Calculations on reacted F2 (split into 2 × F (on Hf)) on HfO2(-111) (monoclinic, hydroxylated, 2.3 terminal OH nm⁻² + 2.3 bridging OH nm⁻²) (adsorbed at a surface density of 0.76 × 10¹⁴ per cm²) with r²SCAN on r²SCAN+rVV10 geometries (remark: other products may be lower) yield a shift of the vacuum level by the adsorbate (relative to the adsorbate-free surface) of 0.27 eV.
With r²SCAN on r²SCAN+rVV10 geometries, we obtain for reacted SiMe2Cl2 (split into C2H6ClSi (on O) and Cl (with no bond to the surface)) on amorphous Al2O3 bearing 7.2 OH groups per square nanometer (adsorbed at a surface density of 0.90 × 10¹⁴ per cm²) (remark: one small patch, and a learned potential made the glass; the surface is metastable, as it has a lower form; other products may be lower) a shift of the vacuum level by the adsorbate (relative to the adsorbate-free surface) of 0.48 eV.
Calculations on the adsorbed product of the step O-Si(OEt)3* + H2O → O-Si(OH)(OEt)2* + EtOH (earlier: Si(OEt)4 binds at O-H and loses OEt as EtOH) on amorphous SiO2 bearing 4.1 OH groups per square nanometer (adsorbed at a surface density of 0.69 × 10¹⁴ per cm²) with r²SCAN on r²SCAN+rVV10 geometries (remark: one small patch, and a learned potential made the glass; the surface is metastable, as it has a lower form; the product may have lower forms) yield a shift of the vacuum level by the adsorbate (relative to the adsorbate-free surface) of -0.04 eV.
With r²SCAN on r²SCAN+rVV10 geometries, we obtain for the adsorbed product of the step N-H* + SiH2(NHtBu)2 → N-SiH2(NHtBu)* + tBuNH2 on β-Si3N4 (0001) facet functionalized with NH2 at 6.0/nm² and NH at 6.0/nm² (adsorbed at a surface density of 0.67 × 10¹⁴ per cm²) (remark: the product may have lower forms) a shift of the vacuum level by the adsorbate (relative to the adsorbate-free surface) of 0.13 eV.
Calculations on the adsorbed product of the step O-WF5* + H2O → O-WF4(OH)* + HF (earlier: WF6 binds at O-H and loses F as HF) on amorphous InGaZnO4 bearing 6.9 OH groups per square nanometer (adsorbed at a surface density of 0.86 × 10¹⁴ per cm²) with r²SCAN on r²SCAN+rVV10 geometries (remark: one small patch, and a learned potential made the glass; the surface is metastable, as it has a lower form; the product may have lower forms) yield a shift of the vacuum level by the adsorbate (relative to the adsorbate-free surface) of 0.33 eV.
With r²SCAN on r²SCAN+rVV10 geometries, we obtain for reacted Si(nPr)Cl3 (split into C3H7Cl2Si (on O and Zr) and Cl (on Zr)) on monoclinic ZrO2(-111) hydroxylated to 4.5 bridged OH groups/nm² (adsorbed at a surface density of 0.75 × 10¹⁴ per cm²) (remark: other products may be lower) a shift of the vacuum level by the adsorbate (relative to the adsorbate-free surface) of 0.48 eV.
With r²SCAN on r²SCAN+rVV10 geometries, we obtain for reacted BF3 (split into CH3BF2 (with CH3 from the slab, with no bond to the surface) and F (on Si)) on CH3-terminated Si(111) (one CH3 per surface Si atom) (adsorbed at a surface density of 0.87 × 10¹⁴ per cm²) (remark: other products may be lower) a shift of the vacuum level by the adsorbate (relative to the adsorbate-free surface) of 0.15 eV.
With r²SCAN on r²SCAN+rVV10 geometries, we obtain for reacted Mo(CO)6 (split into C5MoO5 (on Ge) and CO (on Ge)) on p(2×2) asymmetric-dimer reconstruction of clean Ge(100) (adsorbed at a surface density of 0.78 × 10¹⁴ per cm²) (remark: other products may be lower) a shift of the vacuum level by the adsorbate (relative to the adsorbate-free surface) of 0.18 eV.